Task: estimate the ωB97X-D3(BJ) result for the product complex of the gas-phase ligand exchange PtF6 + Al(CH3)2Cl → PtClF5 + Al(CH3)2F (triplet).
Answer: Mayer bond index of the additional F–Cl bond joining the two reactants 0.18, net charge of the first reactant fragment from Hirshfeld population analysis -0.54 e and α minus β electron population on the first reactant's atoms 0.55